DFT results

| compound | symmetry | system | theory | remark | calculated band gap [eV] | lab value |
|---|---|---|---|---|---|---|
| TiMoSe4 | P-6m2 | -1.5% uniaxial strain along [0001] | PBE+D3(BJ) | - | 0.00 | - |
| WSSe | - | two-dimensional crystal, +1.5% biaxial strain in its plane | MS2 | - | 1.56 | - |
| alpha-germanium telluride | - | -2.4% biaxial strain in the (0001) plane | PBEsol | doubtful: the gap is so narrow that the bands may be crossed or inverted | 0.03 | unstrained GeTe (R3m): optical gap = 0.8 eV (crystalline, approximate absorption edge, probably Burstein-shifted above the true gap) |
| cubic gallium arsenide | - | -1% biaxial strain in the (110) plane | GW (G0W0 from PBE) | - | 1.42 | unstrained GaAs (zincblende, F-43m): band gap = 1.4 eV |